{"formula": "a-InGaZnO4 cooled at a rate of 270 × 10¹² K/s", "case": "O atom (bonded to 2 In and 1 Zn; 3.70 Å from the defect) at interstitial H (charge +1; as a hydroxyl; nearest metals Ga at 2.5 Å, Zn at 2.5 Å, Ga at 2.7 Å, Ga at 3.4 Å and In at 3.4 Å)", "xc": "HSE06 on r2SCAN geometries", "remark": "such values missed their lab check; a learned potential made the glass", "¹⁷O quadrupole coupling constant (C_Q) [MHz]": 4.65}